[r2SCAN] As₂BiKMg₄ in P4/mmm, #123: theoretical density = 3.67 g cm⁻³, decomposition energy (negative if stable) = 97 meV atom⁻¹, atomisation energy per atom = 2.60 eV/atom
[PBEsol] Au₂SrZn₃ in P6/mmm, #191: theoretical density = 9.88 g cm⁻³, density of states at the Fermi level = 0.43 per eV per atom
[r²SCAN+rVV10] zinc hydroxide fluoride in Pnma, #62: theoretical density = 4.59 g cm⁻³, decomposition energy (negative if stable) = 28 meV atom⁻¹, atomisation energy per atom = 3.76 eV/atom
[r2SCAN] AlMgPt₂ in P4/mmm, #123: theoretical density = 12.24 g cm⁻³, decomposition energy (negative if stable) = -2 meV atom⁻¹, atomisation energy per atom = 5.19 eV/atom, density of states at the Fermi level = 0.24 per eV per atom
[rev-vdW-DF2] Na3CuGeS4 in C2: theoretical density = 2.74 g cm⁻³
[HSE06] silver monoxide in P4₂/mmc, #131: theoretical density = 7.05 g cm⁻³; vs measured: AgO (P21/c): density = 7.5 g/cm³ (298 K)
[r2SCAN] Ba3Nb16O23 in Cmmm: theoretical density = 6.90 g cm⁻³, decomposition energy (negative if stable) = -6 meV atom⁻¹, atomisation energy per atom = 6.78 eV/atom, density of states at the Fermi level = 0.17 per eV per atom
[r2SCAN] Ti2Be in I4/mcm: theoretical density = 4.13 g cm⁻³, decomposition energy (negative if stable) = 48 meV atom⁻¹, atomisation energy per atom = 4.47 eV/atom, density of states at the Fermi level = 0.46 per eV per atom
[r²SCAN+rVV10] Th2AsON in P3m1: theoretical density = 9.56 g cm⁻³, atomisation energy per atom = 7.26 eV/atom
[r2SCAN] B₂Rh₃Sc in C2/c, #15: theoretical density = 8.33 g cm⁻³, decomposition energy (negative if stable) = 7 meV atom⁻¹, atomisation energy per atom = 6.18 eV/atom, density of states at the Fermi level = 0.34 per eV per atom
[r2SCAN] lanthanum pentaphosphide in P2₁/m, #11: theoretical density = 3.67 g cm⁻³, decomposition energy (negative if stable) = -14 meV atom⁻¹, atomisation energy per atom = 4.17 eV/atom
[r²SCAN+rVV10] IMg₂Sb in R3̄m, #166: theoretical density = 4.14 g cm⁻³, decomposition energy (negative if stable) = 40 meV atom⁻¹, atomisation energy per atom = 2.70 eV/atom